crystal & space group & method & theoretical band gap [eV] \\
\hline
rhombohedral Al2 Mg1 Se1 Te3 & No. 160 & r2SCAN+rVV10 & 1.1 \\
orthorhombic K2 Ni1 P2 & No. 63 & DD-r2SCANH & 1.7 \\